compound & system & theory & remark & result \\
\hline
amorphous SiO2 with 4.1 OH per nm² & C atom (in C12H31MoN4; bonded to 3 H and C; one of 6 alike) of reacted Mo(NtBu)2(NMe2)2 (turned into C12H31MoN4 (with H from the slab, on O)), coverage 0.34 per nm² & HSE06 ΔSCF on r²SCAN+rVV10 geometries & not checked against measurements; one small patch, and a learned potential made the glass; the surface is metastable, as it has a lower form; other products may be lower & core-level C 1s binding-energy shift (relative to C bonded to 3 H and C in gaseous Mo(NtBu)2(NMe2)2) -0.05 eV \\
bare Ru(0001) slab & C atom (bonded to 3 H and N; one of 8 alike) of intact adsorbed Mo(NMe2)4, adsorbed at a surface density of 0.99 × 10¹⁴ per cm² & r²SCAN ΔSCF on r²SCAN+rVV10 geometries & not checked against measurements & core-level C 1s binding-energy shift (relative to C bonded to 3 H and N in gaseous Mo(NMe2)4, after adding the adsorbate-free surface's work function) 0.01 eV; initial-state part of the C 1s shift (relative to C bonded to 3 H and N in gaseous Mo(NMe2)4, after adding the adsorbate-free surface's work function) 2.20 eV; final-state (screening) part of the C 1s shift (relative to C bonded to 3 H and N in gaseous Mo(NMe2)4, after adding the adsorbate-free surface's work function) -2.19 eV \\